Computed values

DFT-r2SCAN run on S substituting for Al at the metastable form of the coincidence interface of RuAl(110) with O-terminated α-quartz SiO2(0001), most stable site, one solute atom per 1.26 nm², matched at 10:6 surface cells, rotated by 0°, SiO2 strained by 1.1% and -1% (remark: an idealized interface, with no sites tried inside the SiO2; the partner has distorted; the clean interface may be only metastable; may not be fully relaxed; the host has moments that may be an artifact; the interface was relaxed in a higher electronic state) finished: nearest Ru neighbor distance of the S solute = 2.26 angstrom, nearest Al neighbor distance of the S solute = 2.52 angstrom, Bader charge of solute S = -0.80 e, Voronoi volume of the S solute = 18.3 Å3
DFT-r2SCAN run on S replacing Ru at the Σ7 (321) symmetric tilt boundary about [1̄11] in CsCl-type RuAl, most stable site, solute coverage of 1 atom per 1.00 nm² finished: nearest Ru neighbor distance of the S solute = 2.33 angstrom, nearest Al neighbor distance of the S solute = 2.43 angstrom, Bader charge of solute S = -1.28 e, Voronoi volume of the S solute = 16.0 Å3